| formula | case | method | E_vac − EF [eV] |
|---|---|---|---|
| SnPd | thin (110)-oriented layer, approximately 10 Å thick, with Ge on the outermost Sn sites | PBEsol | 4.44 |